DFT results

| compound | space group | system | functional | remark | result | expt. |
|---|---|---|---|---|---|---|
| Zr2V4H | Cm | no spin | DFT (r2SCAN) | - | volume per atom 14.5 A^3/atom | - |
| LiPt$_2$Bi$_4$ | #166 | - | r2SCAN+D4 | - | K$_0$ 59 GPa | - |
| Nd3Au3Bi4 | I-43d | - | r2SCAN+rVV10 | - | electron band mass 0.20 m_e | - |
| layered perovskite dipotassium tetrafluorozincate | - | - | r2SCAN+rVV10 | - | heat of formation -2.91 eV/atom | - |
| ScAsO3 | R3m | - | hybrid DFT (HSE06) | - | net magnetic moment μ 0.00 Bohr magnetons per atom | - |
| Ca$_7$GeRu$_{16}$O$_{48}$ | #8 | - | DFT (PBEsol) | - | maximum local magnetic moment 0.94 μB; J$_s$ 0.00 T | - |
| Y$_{12}$Sn$_5$S$_{28}$ | #1 | - | r2SCAN+rVV10 | - | calculated E$_{gap}$ 1.91 eV | - |
| Zn2SiSe4 | I-42m | - | evGW0 from r2SCAN | - | minimum direct band gap (evGW0) 3.85 eV | - |
| Ca$_2$YBiO$_6$ | #146 | (11-23) surface | DFT (r2SCAN) | may be polar | surface energy σ 1.31 J/m2 | - |
| Y2O2(O2) | C2/m | - | r2SCAN, without spin-orbit coupling, over all directions | - | electron band mass 1.39 m_e | - |
| Ba$_2$SrUO$_6$ | #225 | - | HSE06 with spin-orbit coupling where it matters, at 300 K | - | conduction-band DOS effective mass from HSE06 40.88 m_e | - |
| Ba$_3$SnO$_5$ | #130 | - | hybrid DFT (HSE06) | - | calculated E$_{gap}$ 3.39 eV | - |
| Ta$_2$CrB$_2$ | #127 | (100) surface, non-spin-polarized | r2SCAN+rVV10 | - | surface energy σ 4.32 J/m2 | - |
| NbMo | #65 | - | DFT (r2SCAN) | - | K$_0$ 224 GPa | - |
| Sc$_2$Ti$_3$Si$_4$ | #14 | (001) surface | r2SCAN+rVV10 | - | work function 3.73 eV | - |
| BaSr3Ti4O12 | Pmm2 | (021) surface | DFT (r2SCAN) | - | surface energy σ 1.20 J/m2 | - |
| Y4Pt3Si | Pmm2 | - | DFT (r2SCAN) | - | K$_0$ 105 GPa | - |
| Sc$_4$As$_3$S | #65 | - | r2SCAN+rVV10 | - | volume per atom 19.6 A^3/atom | - |
| arsenic(III) selenide | #14 | - | QSGW | - | minimum direct band gap (QSGW) 2.34 eV | As2Se3 (phase not stated): smallest direct gap = 2.2 eV (single crystal, optical absorption and photoconduction) |
| Nb5Si2As | I4/mcm | (310) surface | r2SCAN+rVV10 | - | work function 4.04 eV | - |
| AcAs$_5$ | #11 | (10-1) surface | DFT (r2SCAN) | - | surface energy σ 0.41 J/m2 | - |
| Hg$_3$SeS$_2$ | #9 | (010) surface | DFT (r2SCAN) | - | surface energy σ 0.20 J/m2 | - |
| InAsSe | #12 | (001) surface | r2SCAN+rVV10 | - | work function 5.24 eV | - |
| PdCu$_6$ | #166 | - | DFT (r2SCAN) | - | mass density 9.61 g/cm³; formation energy ΔE$_{cp}$ relative to the most competing phases 44 meV/atom; E$_{coh}$ 3.94 eV/atom; N(E$_F$) 0.29 per eV per atom | - |
| metallic rhodium | #225 | neutral V$_{\mathrm{Rh}}$ | r2SCAN+rVV10 | - | vacancy-induced change in total magnetic moment 0.00 μB | - |
| defect chalcopyrite zinc indium telluride | - | V$_{\mathrm{Te}}$ | r2SCAN+rVV10, against HSE06's band edges | - | E$_C$ − E$_D$ 1.58 eV; acceptor ionization energy 1.34 eV; ionisation energy of the defect's deepest level with respect to the closer band edge 0.39 eV | - |
| BaPb$_2$Br$_6$ | #162 | - | r2SCAN+rVV10 | - | mass density 4.90 g/cm³; formation energy ΔE$_{cp}$ relative to the most competing phases 76 meV/atom; E$_{coh}$ 3.40 eV/atom | - |
| Pd$_6$S | #14 | (012) surface | DFT (r2SCAN) | - | surface energy σ 1.25 J/m2 | - |
| orthorhombic indium(III) tungstate | - | - | DFT (r2SCAN) | - | heat of formation -2.17 eV/atom | - |
| Mg$_7$OsBe$_8$Si$_{16}$P$_{32}$ | #1 | - | hybrid DFT (HSE06) | - | calculated E$_{gap}$ 0.75 eV | - |
| LaHfN$_2$ | #166 | (10-14) surface | the study of adsorption in HSE06 (starting from r2SCAN's structures) | - | adsorption energy E$_{ads}$ of H at the HSE06 level -0.327 eV | - |
| CoNi$_7$Si$_8$ | #2 | Be$_{\mathrm{i}}$ | DFT (r2SCAN) | - | lattice volume expansion due to a single beryllium interstitial 7.3 Å^3; Δμ$_{tot}$ of the cell upon incorporation of a single Be atom 0.00 μB | - |